| Compound | Symmetry | System | Method | Remark | Result |
|---|---|---|---|---|---|
| Si2N2O | Cmc21 | Ge on Si's site, charge -1, spin 1/2, about C1 symmetry, nucleus: O with 1 Si at 1.61 Å and 1 Ge at 1.89 Å, 1.89 Å from the atom with the most spin | HSE06 hybrid DFT | this charge is never the stable one | smallest-magnitude principal value of the ¹⁷O hyperfine tensor -125 MHz; oxygen-17 hyperfine interaction tensor eigenvalue with the middle absolute value -127 MHz; oxygen-17 hyperfine interaction tensor eigenvalue farthest from zero -214 MHz; core-polarization contribution to the ¹⁷O isotropic hyperfine coupling constant 22.3 MHz |
| Ag-doped Cu Σ5 (210)[001] symmetric tilt grain boundary (fcc) | - | most compressed Cu substitutional site, solute coverage 1/0.86 nm⁻² | r2SCAN meta-GGA | this method missed its lab check | segregation energy ΔE_seg from a bulk Cu substitutional site (negative if bound) 0.00 eV |
| BaPdAs2 | Cmcm, #63 | geometry optimized at the r²SCAN level, axis convention c < a < b | LAK | - | areal ballistic conductance for transport normal to the (001) plane 0.395 ×10¹⁵ S/m²; areal ballistic conductance for transport normal to the (100) plane 0.327 ×10¹⁵ S/m²; areal ballistic conductance for transport normal to the (010) plane 0.145 ×10¹⁵ S/m²; areal ballistic conductance for transport normal to the (110) plane 0.320 ×10¹⁵ S/m²; areal ballistic conductance for transport normal to the (101) plane 0.389 ×10¹⁵ S/m²; areal ballistic conductance for transport normal to the (011) plane 0.386 ×10¹⁵ S/m² |
| regular Si-Si bond with added 2 H near the interface of nitrided SiO2 on Si(001) | - | at a depth of 1.2 Å in the Si from interface 1 | r2SCAN meta-GGA | one site in one model; not checked against measurements | ΔE_rxn for passivation (ref. molecular H2, EF at Si midgap, neg. = exothermic) -0.23 eV |
| Si vacancy on the Si-terminated C49-HfSi2(021) surface | - | ideal bulk termination | RPBE + transition-state theory with r2SCAN vibrations | the same calculation in r2SCAN missed its lab check on pure metals' adatoms; another, rearranged cut of this plane is lower; this ideal face wouldn't be stable in equilibrium | log₁₀(D∥ / cm² s⁻¹) of the defect at 300 °C, parallel to [100] -9.6; common logarithm of the surface mass-transport product δD (cm³/s) for diffusion along [100] in stoichiometric material at 100 °C -29.4; common logarithm of the surface mass-transport product δD (cm³/s) for diffusion along [100] in stoichiometric material at 300 °C -22.6; common logarithm of the surface mass-transport product δD (cm³/s) for diffusion along [100] in stoichiometric material at 400 °C -20.7 |
| reaction RhCp(CO)2* + O* → Rh(cyclo[CCHCHCHCH])(CO)2* + OH* on Rh(211) | - | - | harmonic transition-state theory on r2SCAN+rVV10//rev-vdW-DF2 | the same calculation in rev-vdW-DF2 missed its lab check on barriers; the barrier may be far too high, as the path may not begin at the reactant's lowest pose; the slab's lower magnetic state isn't used | log10 of the reverse rate coefficient in s⁻¹ per surface site at 300 °C, for unit coverages of the reacting species 0.1 |
| hydroxylated (0001) surface of α-Al2O3 with a bridging OH density of 15.3 nm⁻² | - | surface O atom (bonded to H and 2 Al, and to Ti of the adsorbate; donating 2 H bonds to O; 0.1 Å above the adsorbate-free surface's top heavy atom) beside intact adsorbed Ti(OiPr)4, surface coverage 0.73 nm⁻² | r2SCAN+rVV10 | - | d_O-H 0.98 Å; O-Al bond length (min) 1.86 Å; longest O-Al bond distance 2.10 Å; oxygen–titanium bond distance to the adsorbate 2.46 Å; shortest donated H···O hydrogen-bond length 2.00 Å |
| TiBr_ads → Ti_ads + Br_ads on Al3Ti(110), Al-terminated | - | - | optB88-vdW//rev-vdW-DF2 | this method puts whole depositions too far uphill; the program warned about an electronic state | reaction energy E_rxn, non-interacting separate adsorbates 0.87 eV |
| bare amorphous InGaZnO4 | - | F atom (bonded to W, and to Ga of the surface) of intact adsorbed WF6, coverage 0.86 per nm² | PBEsol ΔSCF on r2SCAN+rVV10 geometries | not checked against measurements; one small patch, and a learned potential made the glass; partly dissociated, with a bond stretched by over 18%; a bond of the surface opens | F 1s binding energy shift relative to F bonded to W in gas-phase WF6 -1.87 eV |
| cubic In2O3 (space group Ia-3) in which Sb replaces 3.12% of the In atoms (9.5×10²⁰ cm⁻³) | - | ordered neutral dopants, site CN = 6 (O neighbors), undoped-host lattice (r2SCAN), site sym. -3, w/o SOC | r2SCAN meta-GGA | the same calculation in HSE06 missed its lab check; another form is close in energy, and other methods may prefer it | calculated change in Eg on adding as many electrons to the undoped host in jellium -0.042 eV; increase in the optical gap ΔEg,opt (undoped host, equal electron density in jellium) 1.684 eV; m*e,opt of the undoped host at matched carrier density with jellium compensation 0.462 mₑ; unscreened plasma frequency of the undoped host with the same number of electrons in a jellium background 2.39 eV |
| alpha-titanium | P6_3/mmc, #194 | Li at a substitutional site | GGA-PBEsol | this method missed its lab check | lowest eigenvalue of the elastic dipole tensor (positive for lattice expansion) -1.5 eV; middle principal value of the elastic dipole tensor Pij (positive = expands the crystal) -1.5 eV; P1 (elastic dipole principal values ordered P1 ≥ P2 ≥ P3, positive for dilatation of the crystal) -1.4 eV |
| reaction Ru(tmm)(CO)3(g) + 1/4 chd(g) → Ru(s) + 2/3 C6H6(g) + CH3CCH(g) + 3/2 CO2(g) | - | chd: 1,3-cyclohexadiene, tmm: trimethylenemethane | RPBE//rev-vdW-DF2 | this method missed its lab check, putting depositions too far uphill | E_elec(products) − E_elec(reactants) 0.04 eV; Gibbs free energy of reaction at 200 °C and 1 bar partial pressure of each gas -1.22 eV; Gibbs free energy of reaction at 300 °C and 1 bar partial pressure of each gas -1.47 eV; Gibbs free energy of reaction at 400 °C and 1 bar partial pressure of each gas -1.72 eV |
| low-density amorphous SiO2 | - | one Cl2 molecule, lowest-energy solute site in one amorphous cell, centred 3.52 Å from the nearest atom of the solute-free host, minimum solute–host separation r(Cl–O) = 2.91 Å | rev-vdW-DF2 on r2SCAN+rVV10 geometries | not checked against measurements; the glass is a bond-switching model | binding energy of the dissolved species in the host (free gas as zero, negative if bound) -0.48 eV |
| thermal ALD of CoAl on Al/Co-terminated CoAl(110) using Co(CH2CHCH2)(CO)3, Al(CH3)2Cl and H2 in sequence | - | doses: 10 Pa for 2 s then 100 Pa for 10 s then 100 Pa for 10 s, with 5 s purges | a mean-field microkinetic model on rev-vdW-DF2 (worse than guessing on published processes) | this model missed its lab check; growth from the precursor alone may be false; the model has no sink for the precursor's carbon, so any that stays limits growth; unlimited, CVD-like growth from an endless supply of gas, with solid C favoured | net Al gain per ALD cycle at a substrate temperature of 200 °C 2.2 atoms/nm²; net Co gain per ALD cycle at a substrate temperature of 200 °C 2.2 atoms/nm²; net Al gain per ALD cycle at a substrate temperature of 300 °C 3.3 atoms/nm²; net Co gain per ALD cycle at a substrate temperature of 300 °C 3.3 atoms/nm²; net Al gain per ALD cycle at a substrate temperature of 400 °C 4.8 atoms/nm²; net Co gain per ALD cycle at a substrate temperature of 400 °C 4.8 atoms/nm² |
| a-InGaZnO (In:Ga:Zn = 3:1:1) | - | O atom (bonded to 3 In and 1 Zn at 1.92 to 2.44 Å), defect-free, melt-quenched sample 1 | r2SCAN meta-GGA | such values missed their lab check; a learned potential made the glass | C_Q(¹⁷O) 3.00 MHz; EFG asymmetry parameter η 0.53 |
| gaseous InH2F | - | - | HSE06-D3(BJ)//r2SCAN+rVV10 | only r2SCAN+rVV10 has a lab check's verdict | dimerisation energy per dimer, negative if bound -1.95 eV |
| initially bare InP(110), after adsorbing 5.4 Cl per nm² | - | 1.47 nm² cell | r2SCAN+rVV10 | a rebuilt layer, which a real surface needn't reach | Bader charge state (average net charge) of newly added Cl attached to 1 In -0.58 e; mean Cl-In bond distance for added Cl coordinated to 1 In 2.344 Å |
| amorphous gallium-zinc oxide (2:1 Ga:Zn) | - | Ga atom (bonded to 4 O; 3.77 Å from the defect) at interstitial H (charge -1; as H on metal; nearest metals Zn at 1.6 Å, Zn at 1.7 Å, Zn at 2.4 Å, Zn at 2.8 Å and Ga at 3.5 Å) | LAK on r2SCAN geometries | such values missed their lab check; a learned potential made the glass; usually not the lowest form at this charge; includes a lasting rearrangement of the glass | ⁷¹Ga quadrupole coupling constant (C_Q) 22.3 MHz |
| gaseous GeCl2(OH2)⁻ | - | doublet, in loosely held pieces, anion of: aquadichlorogermanium | ωB97X-D3(BJ) | - | closest Ge-Cl distance 2.324 Å; distance between the germanium and oxygen atoms 4.139 Å |
| zincite (zinc(II) oxide) | - | Ga dopant on a Zn site, charge +1, atom: Zn with 4 O at 1.95 to 2.03 Å, 3.3 Å from the defect | r2SCAN meta-GGA | - | Zn Bader charge q (ground state) 1.28 e; Zn Bader charge variation ΔQ with respect to the perfect lattice 0.01 e |
| a-InGaZnO (In:Ga:Zn = 1:1:2) | - | O atom (bonded to 2 In and 2 Zn; 3.40 Å from the defect) at an O vacancy holding one H (charge -1; as H on metal; the missing O was bonded to 3 In and 1 Zn; nearest metals Zn at 1.9 Å, In at 2.2 Å, In at 2.6 Å, In at 3.1 Å and Zn at 3.7 Å) | r2SCAN meta-GGA | not checked against measurements; a learned potential made the glass; metals trap two of the electrons, and in HSE06 such forms are almost never as stable as charge +1; includes a lasting rearrangement of the glass; without the cell's charged background, about 0.2 eV higher per unit of positive charge; with the core hole its sign may differ | initial-state O 1s core-level binding energy shift relative to the O average in the defect-free film -0.02 eV; initial-state ΔBE(O 1s) vs. the same atom without the defect -0.01 eV |
| bare (111)-oriented iridium surface | - | Cl atom (in AlCl2; bonded to Al) of the adsorbed product of the step AlCl3 → AlCl2* + Cl*, surface coverage 0.98 nm⁻² | r2SCAN on r2SCAN+rVV10 geometries | the product may have lower forms | ground-state q_Bader(Cl) -0.79 e; final-state Bader charge of Cl, including the core-hole charge -0.04 e; extra electrons in the adsorbate's Bader volumes with the core hole relative to the ground state (overestimate of charge transfer) 0.55 |
| neutral N atom interacting with a neutral Mo atom in vacuum | - | lowest potential curve found, separated-atom asymptote set to zero | scalar-relativistic LDA | not checked against measurements | interaction energy at a separation of 0.15 Å 9677.2 eV; interaction energy at a separation of 0.2 Å 5691.1 eV; interaction energy at a separation of 0.25 Å 3615.6 eV; interaction energy at a separation of 0.3 Å 2373.6 eV; interaction energy at a separation of 0.35 Å 1611.1 eV; interaction energy at a separation of 0.4 Å 1130.5 eV |
| a-InGaZnO (In:Ga:Zn = 5:1:6) | - | O atom (bonded to 1 In and 3 Zn; 3.62 Å from the defect) at an O vacancy holding two H (charge +2; as one H on metal and a hydroxyl; the missing O was bonded to 3 In; nearest metals In at 2.0 Å, In at 2.3 Å, In at 2.6 Å, In at 2.9 Å and In at 3.3 Å) | r2SCAN meta-GGA | such values missed their lab check; a learned potential made the glass | C_Q(¹⁷O) 1.50 MHz; EFG asymmetry parameter η 0.73 |